Computed values

r2SCAN+rVV10 predicts that the etch step (*O)3Si(OH) + H2O(g) → (*O)2Si(OH)2 + *OH (H2O breaking the Si-O back bond) on a-SiO2 slab carrying 1.4 free OH per nm² of surface (Si site with initial Si-O bond lengths of 1.62, 1.64, 1.64 and 1.66 Å, cleavage of the 1.66 Å bond, 1.45 nm² surface cell) (remark: one patch of a glass that a learned potential made; one site of one small amorphous model; other bonds change too; the surface is metastable, as it has a lower form) has a final-state length of the newly formed Si–O bond of 1.62 Å and a final-state length of the newly formed O–H bond of 0.97 Å.

r2SCAN+rVV10 gives the reaction O-H* + Si2Cl6 → O-Si(SiCl3)Cl2* + HCl (first ligand exchange; SiCl3 = trichlorosilyl) on hydroxylated bixbyite In2O3(111) surface with a bridging OH density of 3.4 nm⁻² (1.78 nm² surface cell) (remark: other bonds change too) a Si–O distance for the bond formed in the reaction, in the product of 1.57 Å.

r2SCAN+rVV10 predicts that the reaction O-H* + Si(nPr)(OMe)3 → O-Si(nPr)(OMe)2* + MeOH (Si(nPr)(OMe)3 = trimethoxy(propyl)silane) on Cu2O(100) slab with 5.6 bridge-bonded OH per nm² (native Cu oxide model) (1.43 nm² supercell) has a Si-O distance of the bond formed in the reaction, in the product geometry of 1.62 Å.

r2SCAN+rVV10 predicts that the etch step (*Si)2(*SiH)Si(CH3) + H2O(g) → (*Si)2Si(CH3)(OH) + *SiH2 (H2O breaking the Si-Si dimer bond) on Si(100)(2×1) with two H atoms per dimer (one on each Si) (1.18 nm² surface cell) has a final-state length of the newly formed Si–O bond of 1.67 Å and a final-state length of the newly formed Si–H bond of 1.48 Å.

r2SCAN+rVV10 predicts that the reaction O-H* + Si2Cl6 → O-Si(SiCl3)Cl2* + HCl (first ligand exchange; SiCl3 = trichlorosilyl) on OH-covered a-InGaZnO4 with 6.9 OH nm⁻² (1.16 nm² surface cell) (remark: one patch of a glass that a learned potential made) has a Si–O distance for the bond formed in the reaction, in the product of 1.58 Å.

r2SCAN+rVV10 predicts that the reaction O-H* + SiMe3(NMe2) → O-SiMe3* + HNMe2 (first ligand exchange) on hydroxylated monoclinic HfO2(-111), with 2.3 terminal OH, 2.3 bridging OH and 2.3 H2O per nm² (1.31 nm² supercell) has a final length of the Si-O bond formed in the reaction of 1.67 Å.

r2SCAN+rVV10 predicts that the etch step (*Ge)2(*GeH)Si(OH) + H2O(g) + H2O(g) → (*Ge)2Si(OH)2 + *GeH2 + H2O(g) (H2O breaking the Si-Ge dimer bond, with a second H2O as the proton's relay) on H-covered Si0.5Ge0.5(100) surface (2×1, 1 H on each dimer atom) (Si site with initial bond lengths Si-O 1.66 Å and Si-Ge 2.39, 2.39, 2.46 Å, breaking the 2.46 Å bond, 1.22 nm² cell) (remark: one random arrangement of the alloy) has a final-state length of the newly formed Si–O bond of 1.64 Å and a final-state length of the newly formed Ge–H bond of 1.52 Å.

r2SCAN+rVV10 gives the reaction Si(nPr)(OMe)3 → Si(nPr)(OMe)2* + OMe* (Si(nPr)(OMe)3 = trimethoxy(propyl)silane) on amorphous WO3 with an OH density of 4.1 nm⁻², as a model of native W oxide (1.46 nm² supercell) (remark: one patch of a glass that a learned potential made) a Si-O distance of the bond formed in the reaction, in the product geometry of 1.64 Å and an O-W distance of the bond formed in the reaction, in the product geometry of 1.87 Å.